First-principles data

At the r²SCAN with spin–orbit coupling level, p-type transport in ordered Ge0.4375Si0.5625 (Pm) (remark: The undoped crystal's own electrons and holes change the coefficient by 10 μV/K or more up to 10¹⁸ per cm³ at 600 K and up to 10¹⁹ at 900 K, and the second set's often at heavier doping and lower temperature too. Those values hang on the gap, and on giving electrons and holes the same relaxation time. r2SCAN usually makes a gap too narrow. HSE06 gives these bands a gap of 0.95 eV) shows a thermopower at 600 K for a doping level of 1e+18 cm⁻³ of 529 μV K⁻¹, a thermopower at 600 K for a doping level of 1e+19 cm⁻³ of 349 μV K⁻¹, a thermopower at 600 K for a doping level of 1e+20 cm⁻³ of 175 μV K⁻¹ and a thermopower at 600 K for a doping level of 1e+21 cm⁻³ of 56 μV K⁻¹. According to r²SCAN with spin–orbit coupling, electrons in WMoO6 (Amm2) has a thermopower at 600 K for a doping level of 1e+18 cm⁻³ of -652 μV K⁻¹, a thermopower at 600 K for a doping level of 1e+19 cm⁻³ of -455 μV K⁻¹, a thermopower at 600 K for a doping level of 1e+20 cm⁻³ of -266 μV K⁻¹ and a thermopower at 600 K for a doping level of 1e+21 cm⁻³ of -92 μV K⁻¹. According to HSE06 with spin–orbit coupling, p-type transport in BaYF5 (C2/c) (remark: The holes are so heavy that they may hop rather than move in bands, which the calculation assumes) has a thermopower at 600 K for a doping level of 1e+18 cm⁻³ of 817 μV K⁻¹, a thermopower at 600 K for a doping level of 1e+19 cm⁻³ of 618 μV K⁻¹, a thermopower at 600 K for a doping level of 1e+20 cm⁻³ of 421 μV K⁻¹ and a thermopower at 600 K for a doping level of 1e+21 cm⁻³ of 231 μV K⁻¹. According to r²SCAN with spin–orbit coupling, p-type transport in Zn2SnGeN4 (Pmn2_1) (remark: The undoped crystal's own electrons and holes change the coefficient by 10 μV/K or more up to 10¹⁸ per cm³ at 900 K, and the second set's often at heavier doping and lower temperature too. Those values hang on the gap, and on giving electrons and holes the same relaxation time. r2SCAN usually makes a gap too narrow. HSE06 gives these bands a gap of 1.94 eV) has a thermopower at 600 K for a doping level of 1e+18 cm⁻³ of 638 μV K⁻¹, a thermopower at 600 K for a doping level of 1e+19 cm⁻³ of 441 μV K⁻¹, a thermopower at 600 K for a doping level of 1e+20 cm⁻³ of 253 μV K⁻¹ and a thermopower at 600 K for a doping level of 1e+21 cm⁻³ of 124 μV K⁻¹. According to HSE06 with spin–orbit coupling, n-type carriers in UN2 (Fm-3m) has a thermopower at 600 K for a doping level of 1e+18 cm⁻³ of -772 μV K⁻¹, a thermopower at 600 K for a doping level of 1e+19 cm⁻³ of -574 μV K⁻¹, a thermopower at 600 K for a doping level of 1e+20 cm⁻³ of -378 μV K⁻¹ and a thermopower at 600 K for a doping level of 1e+21 cm⁻³ of -196 μV K⁻¹. At the r²SCAN with spin–orbit coupling level, electrons in orthorhombic Ba2SiO4 (Pnma) shows a thermopower at 600 K for a doping level of 1e+18 cm⁻³ of -554 μV K⁻¹, a thermopower at 600 K for a doping level of 1e+19 cm⁻³ of -357 μV K⁻¹, a thermopower at 600 K for a doping level of 1e+20 cm⁻³ of -179 μV K⁻¹ and a thermopower at 600 K for a doping level of 1e+21 cm⁻³ of -100 μV K⁻¹. At the r²SCAN with spin–orbit coupling level, p-type transport in Li4P2S6 (P-3m1) shows a thermopower at 600 K for a doping level of 1e+18 cm⁻³ of 626 μV K⁻¹, a thermopower at 600 K for a doping level of 1e+19 cm⁻³ of 428 μV K⁻¹, a thermopower at 600 K for a doping level of 1e+20 cm⁻³ of 236 μV K⁻¹ and a thermopower at 600 K for a doping level of 1e+21 cm⁻³ of 76 μV K⁻¹. At the HSE06 with spin–orbit coupling level, electrons in ScGeSe3 (Cmc21) shows a thermopower at 600 K for a doping level of 1e+18 cm⁻³ of 4 μV K⁻¹, a thermopower at 600 K for a doping level of 1e+19 cm⁻³ of 4 μV K⁻¹, a thermopower at 600 K for a doping level of 1e+20 cm⁻³ of 4 μV K⁻¹ and a thermopower at 600 K for a doping level of 1e+21 cm⁻³ of 2 μV K⁻¹.